Computed values

Compound  Space group  Case  Functional  Remark  Result
Ta2Si3C5  P3m1  -  PBE  -  density of states N(E) averaged over approximately EF ± 0.2 eV 0.284 states/eV per atom
In2PSb  P3m1  pressurized to 4 GPa  MS2  -  density of states N(E) averaged over approximately EF ± 0.2 eV 0.022 states/eV per atom
TaNbCo6  P-6m2  +1.2% biaxial strain in the (0001) plane  PBE  -  density of states N(E) averaged over approximately EF ± 0.2 eV 0.983 states/eV per atom
HfTa2C2Si  P3m1  sheared by +3% between the [0001] and [1-100] axes  rev-vdW-DF2  -  density of states N(E) averaged over approximately EF ± 0.2 eV 0.403 states/eV per atom
InGa4AsSb4  R3m  +1% biaxial strain in the (0001) plane  PBEsol  -  density of states N(E) averaged over approximately EF ± 0.2 eV 0.054 states/eV per atom; strain energy 1.733 meV per atom; ⟨σ∥⟩ (tension positive) 1.043 GPa
Ti5NiBSi2  Amm2  biaxially strained by +2% in the (001) plane  PBEsol  -  density of states N(E) averaged over approximately EF ± 0.2 eV 0.942 states/eV per atom; strain energy 9.459 meV per atom; ⟨σ∥⟩ (tension positive) 5.540 GPa
Nb-W compound NbW  R-3m  -  WC  -  density of states N(E) averaged over approximately EF ± 0.2 eV 0.892 states/eV per atom
BaZrPt4  F-43m  -  revTPSS  doubtful  density of states N(E) averaged over approximately EF ± 0.2 eV 0.424 states/eV per atom
Al2NAs  P-4m2  -  PBE  -  density of states N(E) averaged over approximately EF ± 0.2 eV 0.246 states/eV per atom; average Fermi velocity 5.181 10⁵ m/s
CoNi2Si6 (cobalt nickel silicide)  P-3m1  biaxially strained by -1.5% in the (0001) plane  LDA  -  density of states N(E) averaged over approximately EF ± 0.2 eV 0.191 states/eV per atom
RhCo  R-3m  -  PW91  -  density of states N(E) averaged over approximately EF ± 0.2 eV 1.460 states/eV per atom; average Fermi velocity 3.645 10⁵ m/s; spin polarization near EF -23.71 %; largest single-site spin moment (m_max) 1.773 μ_B
beta-MoGe2  I4/mmm  +0.5% biaxial strain in the (001) plane  r2SCAN  -  density of states N(E) averaged over approximately EF ± 0.2 eV 0.147 states/eV per atom; strain energy 0.825 meV per atom; ⟨σ∥⟩ (tension positive) 1.977 GPa
CoPt3GeSi3  Pm  biaxially strained by +2% in the (010) plane  PBEsol  -  density of states N(E) averaged over approximately EF ± 0.2 eV 0.306 states/eV per atom
hexagonal close-packed Li  -  biaxially strained by +3.6% in the (11-20) plane  PBEsol  -  density of states N(E) averaged over approximately EF ± 0.2 eV 0.494 states/eV per atom; average Fermi velocity 7.968 10⁵ m/s; strain energy 4.063 meV per atom; ⟨σ∥⟩ (tension positive) 0.859 GPa
Ta3Ru2  P4/mmm  at 4.5 GPa  rSCAN  -  density of states N(E) averaged over approximately EF ± 0.2 eV 0.926 states/eV per atom
HfSe2 (hafnium selenide)  Fm-3m  -  PBEsol  doubtful  density of states N(E) averaged over approximately EF ± 0.2 eV 0.298 states/eV per atom; average Fermi velocity 5.577 10⁵ m/s
Hf5C2N3  C2/m  biaxially strained by -1.5% in the (001) plane  PBE  -  density of states N(E) averaged over approximately EF ± 0.2 eV 0.226 states/eV per atom; ⟨σ∥⟩ (tension positive) -9.197 GPa
SbVO4  I-4m2  on the lattice of SbTaO4  PBEsol  doubtful  density of states N(E) averaged over approximately EF ± 0.2 eV 0.130 states/eV per atom
CrNiSe2 (chromium nickel selenide)  P-3m1  -  r2SCAN  -  density of states N(E) averaged over approximately EF ± 0.2 eV 0.357 states/eV per atom; average Fermi velocity 3.301 10⁵ m/s; spin polarization near EF 99.83 %; largest single-site spin moment (m_max) 3.213 μ_B
CuHfN2 (copper hafnium nitride)  P3m1  -  rSCAN  -  density of states N(E) averaged over approximately EF ± 0.2 eV 0.826 states/eV per atom; average Fermi velocity 2.603 10⁵ m/s
rock-salt YS  -  -  optB88-vdW  -  density of states N(E) averaged over approximately EF ± 0.2 eV 0.454 states/eV per atom; average Fermi velocity 8.816 10⁵ m/s
Cu-Al compound CuAl4  Ccce  pressurized to 7.5 GPa  PBEsol  -  density of states N(E) averaged over approximately EF ± 0.2 eV 0.310 states/eV per atom
Ag2InSn  Cmmm  -1% biaxial strain in the (010) plane  PBE  doubtful  density of states N(E) averaged over approximately EF ± 0.2 eV 0.305 states/eV per atom
Mn-Ru-Co compound MnRu2Co  Imm2  with the lattice vectors of MnFe2Co  PBE  -  density of states N(E) averaged over approximately EF ± 0.2 eV 1.115 states/eV per atom; average Fermi velocity 2.740 10⁵ m/s; spin polarization near EF -0.09 %; largest single-site spin moment (m_max) 2.155 μ_B